First-principles data

Task: estimate the LDA result for ordered Sn0.5Si0.5SSe [#5].
Answer: atomic volume 25 Å^3/atom

Task: estimate the PBEsol result for CdMg2CaO4 [#65] (+3% biaxial strain in the (001) plane).
Answer: atomic volume 12 Å^3/atom

Task: estimate the PBEsol result for GaZn2LiO4 [#121].
Answer: reciprocal of the direction-averaged inverse hole effective mass 0.773 m_0, Hill shear modulus 42.43 GPa, isotropic Young's modulus in the Voigt–Reuss–Hill (VRH) scheme 113.4 GPa, C11 140.2 GPa and C12 96.12 GPa

Q: What does r2SCAN give for Ru5Ta [#123] (on the lattice of TaCu5)?
A: The ρλ product along [001] is 9.729 10⁻¹⁶ Ω m².

Task: estimate the vdW-DF-C09 result for NaYSeTe [R3m].
Answer: theoretical Eg 1.2 eV

Q: What does r2SCAN give for ZnRb2Cl4 [#139]?
A: The ΔHf is -1.9 eV/atom.

Task: estimate the PET-MAD-S 1.6 (machine-learned potential) result for Bi3Zn4Ba2P [#21] (remark: doubtful: it relaxed to a cell whose proportions differ from the given one's by over 8%).
Answer: atomic volume 26 Å^3/atom

Task: estimate the PBEsol result for CdZn3Se3Te [Pmm2].
Answer: theoretical minimum vertical band gap 0.754 eV

Task: estimate the PET-MAD-S 1.6 (machine-learned potential) result for Ga2SbTe4 [#87].
Answer: atomic volume 33 Å^3/atom

Q: What does PET-MAD-S 1.6 (machine-learned potential) give for GaInCdTe2S2 [#1]?
A: The B0 is 34 GPa.

Q: What does PBEsol give for Al3NiIr2Ti3 [#189] (+4.5% biaxial strain in the (0001) plane)?
A: The lowest zone-center optical phonon frequency (negative if imaginary) is 79.90 cm-1.

Task: estimate the PET-OMAD-S+D3(BJ) (machine-learned potential) result for Zn3BeTe4 [#121] (-1% biaxial strain in the (001) plane).
Answer: elastic strain energy 1.234 meV atom⁻¹ and average in-plane stress (tensile positive) -0.786 GPa